Simulation summary

Within DFT (r2SCAN), a Zn atom (neighbours O at 1.92, 1.97, 1.99 and 2.03 Å; nearest metal Zn at 2.96 Å) in non-crystalline InGaZnO4 formed by cooling at 270 kelvin per picosecond (quenched sample no. 3, free of defects) (remark: not checked against measurements; a learned potential made the glass) is found to have an initial-state Zn 1s binding-energy shift (relative to its element's mean in the defect-free film) of 0.00 eV.